DFT results

formula, space group, system, functional, remark, energy of formation [eV per atom]
stannite Cu2CdGeS4, -, -, HSE06 hybrid DFT, doubtful: it includes the strain energy of another functional's geometry, -0.5
ZrPt4S5Se5, "Cm, no. 8", "freestanding sheet, 1 ML", r2SCAN+D3(BJ), -, -0.6